DFT results

barium oxide (100) on a silicon(100) substrate
functional: r2SCAN+rVV10 with HSE06 band edges
valence offset (film less substrate): -2.38 eV
conduction offset (film less substrate): -0.273 eV

lithium tantalate (11-20) on a rhombohedral lanthanum aluminate (11-20) substrate
functional: r2SCAN+rVV10 with HSE06 band edges
valence offset (film less substrate): -0.435 eV
conduction offset (film less substrate): -0.435 eV

calcium fluoride (111) on an aluminum tantalate (010) substrate
functional: r2SCAN+rVV10 with HSE06 band edges
valence offset (film less substrate): -3.16 eV
conduction offset (film less substrate): 1.35 eV

I4/mmm Sr4As2O(001) on Fm-3m CaO(100)
functional: r2SCAN+rVV10 with HSE06 band edges
valence offset (film less substrate): 2.61 eV
conduction offset (film less substrate): -0.953 eV